Simulation summary

Calculations on an O atom (neighbours In at 2.05 Å (which has 6 O), In at 2.08 Å (6 O), In at 2.15 Å (6 O), Zn at 2.49 Å (5 O)) in a-InGaZnO (In:Ga:Zn = 1:1:2) (sample 5, generated by quenching, no defect introduced, smeared by 1 eV, energy axis anchored to the peak position measured for ZnO) with LAK with a full core hole on r2SCAN geometries (remark: such values missed their lab check; a learned potential made the glass) yield a leading-edge position of the O K-edge XAS at σ_abs = 0.25 Mb of 531.61 eV, a centroid energy of the O K-edge absorption spectrum between 528 and 548 eV of 538.15 eV, an O K-edge XAS peak position (1st of 3 peaks) of 533.6 eV, an E_peak (O K-edge XAS, 2nd of 3 peaks) of 537.6 eV and an energy of the 3rd of 3 absorption maxima at the oxygen K edge of 540.5 eV.

Calculations on cubic SiC (3C, F-43m) with 6.25% of the silicon atoms replaced by beryllium (3.0×10²¹ cm⁻³) (non-SOC calculation, ordered array of charge-neutral dopants, undoped r2SCAN cell parameters, dopant point group -43m) with r2SCAN (remark: not checked against measurements; another form is close in energy, and other methods may prefer it) yield a doping-induced shift of the lowest level of the split valence band edge (minority spin) of -0.598 eV, a spectral weight of the lowest sublevel of the split VB edge for minority spin of 16 %, a shift of the second-lowest minority-spin VBM-derived level upon doping of 0.362 eV and a host VBM character of the second-lowest VBM-derived minority-spin level of 83 %.

Calculations on the removal of one surface atom as LaF3(g) on hexagonal La₂O₃(0001) dosed from the pristine state to 7.5 adsorbed HF per nm² (cell area 1.20 nm²) with r2SCAN+rVV10 (remark: not checked against measurements; a rebuilt layer, which a real surface needn't reach; an upper bound) yield a ΔE_removal at the most favorable site found, with any ligands drawn from the surface of 8.53 eV.

With optB86b-vdW on r2SCAN geometries, we obtain for interstitial Zn in MoN [Pnma] (remark: not checked against measurements; the perfect host can distort, which makes this less sure) an E_sol(Zn) vs. bulk Zn of 7.22 eV.

With LDA, we obtain for Ga/P co-doped tetragonal Hf₀.₅Zr₀.₅O₂ (P42/nmc) with 3.12% Ga and 3.12% P on the cation sites (stress-free, Hf₁₅Zr₁₅GaPO₆₄ SQS supercell, one configuration) (remark: the same calculation in r2SCAN+rVV10 missed its lab check) an energy difference from the polar Pca2_1 phase, E − E(Pca2_1) of -39.3 meV per formula unit.

With r2SCAN+rVV10 on rev-vdW-DF2 geometries, we obtain for an ordered monolayer of the phosphonic acid C12H24F3O3P (R-PO(OH)2 → RPO3H* + ½ H2, R = 12,12,12-trifluorododecyl) on clean (110) facet of NiAl (remark: this kind of calculation missed its lab check) an optimal packing density among 2.89, 3.46 and 4.33 (lowest energy per molecule) of 4.33 molecules/nm².

With HSE06 band edges on the r2SCAN+rVV10 line-up, we obtain for a shorted capacitor of tetragonal (P4mm) PbTiO3 (001) on SrO-ended SrRuO3(001) and under Al(001) (17 cation planes thick, ending in TiO2, cubic perovskite SrRuO3 and fcc Al strained to fit the film, abrupt single-domain model, polarized away from the top interface) (remark: this method missed its lab check; an electrode reconstructed; carriers spilled into the film in r2SCAN+rVV10, so barriers and fields reflect a pinned band edge, not the interface) an electron Schottky barrier height with polarization pointing away from the interface of 0.36 eV, a Φ_n (P pointing toward the interface) of 0.31 eV, a hole Schottky barrier height with polarization pointing away from the interface of 2.54 eV and a hole barrier height for polarization directed toward the interface of 2.58 eV.

With RPBE on rescaled r2SCAN geometries, we obtain for the C-C pair (interstitial C) in Co [Fm-3m] (108-site cell, d(C–C) = 3.72 Å, 1 host neighbor in common, CN(C–Co) = 6 for each) (remark: not checked against measurements) an E_bind (> 0 attractive, < 0 repulsive) of -0.106 eV.